Calculated properties

auricupride (AuCu3), Al atom occupying a Cu lattice site, sublattice concentration 1/24 by DFT (LDA) (remark: doubtful) → density of states within about 0.4 eV of the Fermi level 0.279 states/eV per atom
PdInF6 in C2/m by r²SCAN+D3(BJ) (remark: doubtful: a missing or small moment may come from starting with too little spin, or none) → density of states within about 0.4 eV of the Fermi level 0.381 states/eV per atom
Ag3Au2In in P1 by BLYP → density of states within about 0.4 eV of the Fermi level 0.292 states/eV per atom
Ti2PtAl3 in Imma, neutral interstitial O, 24-atom host supercell by r²SCAN-L → density of states within about 0.4 eV of the Fermi level 0.645 states/eV per atom